formula; space group; case; method; remark; result
PtS4Zr; -; nanosheet, -2% in-plane uniaxial strain perpendicular to the shortest lattice vector; PBE; -; "strain energy per atom 2.455 meV/atom; σ2D (uniaxial, tensile positive) -1.015 N/m"
Bi2Se3; -; nanosheet, isotropic in-plane strain of +1.6%; PBEsol; -; "strain energy per atom 2.003 meV/atom; mean in-plane stress (σxx + σyy)/2 (negative in compression) 0.503 N/m"
AlGaIn2Sb4; P3m1; +1.2% (0001) biaxial strain; PET-MAD-S 1.6 (machine-learned potential); -; "strain energy per atom 2.917 meV/atom; mean in-plane stress (negative in compression) 1.191 GPa"
cubic O3Y2; Ia-3; -3% (001) biaxial strain; PET-OMAD-S (machine-learned potential); -; "strain energy per atom 18.30 meV/atom; mean in-plane stress (negative in compression) -6.835 GPa"
Hf3O8Zr; P-42m; -1.2% (001) biaxial strain; PET-MAD-S 1.6+D3(BJ) (machine-learned potential); -; "strain energy per atom 6.142 meV/atom; mean in-plane stress (negative in compression) -7.545 GPa"
HgIn; R-3m; +2.4% (0001) biaxial strain; r2SCAN; doubtful: the k-mesh, or the interpolation on it, may be too coarse; "strain energy per atom 2.111 meV/atom; mean in-plane stress (negative in compression) 0.391 GPa"
AgTaW3; Cm; [001] axis strained by +2%, remaining dimensions unchanged; PBEsol; -; "strain energy per atom 8.429 meV/atom; stress along the uniaxial loading direction (positive for tension) 8.128 GPa"
famatinite Cu3S4Sb; I-42m; -0.75% (001) biaxial strain; LDA; -; "strain energy per atom 0.542 meV/atom; mean in-plane stress (negative in compression) -0.663 GPa"